First-principles data

Task: estimate the r2SCAN ΔSCF on r2SCAN+rVV10 geometries result for a surface Co atom (bonded to H and 7 Si; 0.5 Å below the adsorbate-free surface's top heavy atom) beside adsorbed atomic H on adsorbate-free (111) surface of CoSi2 with Si/Co/Si as its top three atomic layers (adsorbed at an areal density of 0.91/nm²) (remark: its lab check passed, but had no case like this).
Answer: core-level Co 2p3/2 binding-energy shift (relative to the substrate's own line) -0.13 eV, initial-state part of the Co 2p3/2 shift (relative to the substrate's own line) 0.02 eV and final-state (screening) part of the Co 2p3/2 shift (relative to the substrate's own line) -0.15 eV

Task: estimate the PBEsol ΔSCF on r2SCAN+rVV10 geometries result for a surface Co atom (bonded to 9 Co, and to F of the adsorbate; 0.1 Å above the adsorbate-free surface's top heavy atom; one of 4 alike) beside reacted XeF2 (split into Xe (with no bond to the surface) and 2 × F (on Co)) on Co(0001) (clean surface) (adsorbed at an areal density of 1.19/nm²) (remark: its lab check passed, but had no case like this; other products may be lower; about the mean of a spin-split line).
Answer: core-level Co 2p3/2 binding-energy shift (relative to the substrate's own line) -0.20 eV

Task: estimate the RPBE ΔSCF on r2SCAN+rVV10 geometries result for a Co atom (in C10H10Co2O4; bonded to 3 C and Co, and to 4 Ir of the surface) of reacted dicobalt hexacarbonyl tert-butylacetylene (split into C10H10Co2O4 (on Ir), CO (on Ir and O) and CO2 (with O from the slab, with no bond to the surface)) on Ir(111), with a quarter layer of O in fcc hollows (2×2) (coverage 0.98 per nm²) (remark: not checked against measurements; other products may be lower; less sure for a transition metal in a compound).
Answer: core-level Co 2p3/2 binding-energy shift (relative to Co bonded to 5 C and Co in gaseous CCTBA, after adding the adsorbate-free surface's work function) -2.32 eV